| Formula | System | Functional | Length of the Ta–O bond to the leaving group [Å] | Imaginary frequency magnitude [cm^-1] | Forming Ta–F bond distance [Å] | Angle θ between the incipient bond and the bond to the leaving group (LG) [degrees] |
|---|---|---|---|---|---|---|
| first transition state in aqueous cleavage of the Ta-O bond of TaO(OH)$_{2}$-OTaO(OH)$_{2}$ (cluster model of Ta$_{2}$O$_{5}$) by HF$_{2}$⁻ with NH$_{4}$⁺ | 3 further explicit waters, etchant at 1 mol/L, its parts already together, a path on which the metal first binds the new group; at this point: Ta-F forms and H transfer | B3LYP-D4/C-PCM | 1.956 | 66 | 3.441 | 75 |